Si(100)-2×1 saturated with one OH and one H per dimer (OH groups aligned on one side of the row), band of the antisymmetric deformation of CH3 bonded to N (the higher in wavenumber of 2 such; 3 modes per cell) at the reacting site after the step O-H* + Hf(NEtMe)4 → O-Hf(NEtMe)3* + HNEtMe, 1.2 nm² cell | r2SCAN+rVV10 (remark: the product may have lower forms) | harmonic wavenumber of the band's lowest mode: 1498 cm-1 | harmonic wavenumber of the band's highest mode: 1504 cm-1
H-terminated Ge(100)-(2×1) (one H per dimer atom), band of the torsion of CH3 bonded to N (4 modes per cell) at the reacting site after the step Ge-H* + Hf(NEtMe)4 → Ge-Hf(NEtMe)3* + HNEtMe, 1.3 nm² cell | r2SCAN+rVV10 (remark: the product may have lower forms) | harmonic wavenumber of the band's lowest mode: 304 cm-1 | harmonic wavenumber of the band's highest mode: 354 cm-1 | harmonic wavenumber (as seen by a field normal to the surface): 318 cm-1 | harmonic wavenumber (as seen by a field parallel to the surface): 310 cm-1
hydroxylated α-cristobalite SiO$_{2}$(101) (single silanols, 4.9 OH/nm²), band of the rock of CH2 bonded to C and N (mixed with the rock of CH3 bonded to C; the lower in wavenumber of 2 such; 2 modes per cell) at the reacting site after the step O-H* + Hf(NEtMe)4 → O-Hf(NEtMe)3* + HNEtMe, 1.6 nm² cell | r2SCAN+rVV10 (remark: such values missed their lab check in r2SCAN+rVV10; the product may have lower forms) | harmonic wavenumber of the band's lowest mode: 783 cm-1 | harmonic wavenumber of the band's highest mode: 809 cm-1
(0001) surface of β-Si$_{3}$N$_{4}$ bearing 6.0 NH$_{2}$ and 6.0 NH per square nanometer, band of the bend of NH bonded to two Si (mixed with the antisymmetric Si-N stretch of NH bonded to two Si; the higher in wavenumber of 2 such; 9 modes per cell), 1.5 nm² cell | r2SCAN+rVV10 (remark: such values missed their lab check in r2SCAN+rVV10) | harmonic wavenumber of the band's lowest mode: 1208 cm-1 | harmonic wavenumber of the band's highest mode: 1250 cm-1 | harmonic wavenumber (as seen by a field normal to the surface): 1250 cm-1 | harmonic wavenumber (as seen by a field parallel to the surface): 1210 cm-1
bare monoclinic HfO$_{2}$ (-111) slab, band of the rock of CH3 bonded to Si (mixed with the antisymmetric Si-C stretch of CH3 bonded to Si; the 2nd highest in wavenumber of 3 such; 2 modes per cell) at the reacting site after the step SiMe3(NMe2) → SiMe3* + NMe2*, 1.3 nm² cell | r2SCAN+rVV10 (remark: such values missed their lab check in r2SCAN+rVV10; the product may have lower forms) | harmonic wavenumber of the band's lowest mode: 750 cm-1 | harmonic wavenumber of the band's highest mode: 755 cm-1